DFT results

Crystal & System & Method & Remark & Result \\
\hline
amorphous In-Zn oxide (In:Zn = 1:3) & O atom (bonded to 3 In and 1 Zn; 3.88 Å from the defect) at interstitial H (charge -1; as a hydroxyl; nearest metals Zn at 2.4 Å, Zn at 2.9 Å, In at 2.9 Å, Zn at 2.9 Å and In at 3.0 Å) & r2SCAN & not checked against measurements; a learned potential made the glass; it may ionize in a larger cell; metals trap two of the electrons, and in HSE06 such forms are almost never as stable as charge +1; includes a lasting rearrangement of the glass; without the cell's charged background, about 0.2 eV higher per unit of positive charge; with the core hole its sign may differ & initial-state O 1s core-level binding energy shift relative to the O average in the defect-free film 0.09 eV; initial-state oxygen 1s core-electron binding energy minus that of the same atom without the defect 0.01 eV \\
interstitial O defect in the near-interface region of a HfO₂/SiO₂/Si₀.₇₅Ge₀.₂₅(001) stack with the Si₀.₇₅Ge₀.₂₅ strained to match Si & 0.0 Å into the Si0.75Ge0.25 from interface 1, the upper (001) face of Si0.75Ge0.25 against SiO2, bonded to 2 Si at charge 0, bonded to 2 Si at charge -2 & HSE06 & one site in one model; one charge is only metastable; its rebonding leaves an atom further out short of a bond; not converged with the cell's size; this method missed its lab check; includes rebonding & defect level above the Si₀.₇₅Ge₀.₂₅ VBM for a change of charge from -1 to -2 with atoms frozen in the initial-state geometry 1.31 eV; Franck-Condon shift in the final state of the -1 → -2 charge transition 0.29 eV; configuration-coordinate difference ΔQ between the -1 and -2 charge states 10.5 amu^½ Å \\